Hf2PdGe2 (C2/m) | r2SCAN meta-GGA | minimum Pd–Ge interatomic distance 2.44 Å | minimum Hf–Ge interatomic distance 2.73 Å
trigonal CsRbTeSe (P3m1) | r2SCAN+rVV10 | minimum Te–Se interatomic distance 2.61 Å | minimum Rb–Se interatomic distance 3.49 Å | minimum Cs–Se interatomic distance 3.70 Å
Pd8Zn2P (P4/mmm) | r2SCAN meta-GGA | minimum Pd–P interatomic distance 2.40 Å | smallest palladium–palladium separation d_min 2.75 Å | minimum Pd–Zn interatomic distance 2.75 Å
monoclinic Ti2V (P21/m) | r2SCAN meta-GGA | minimum Ti–V interatomic distance 2.65 Å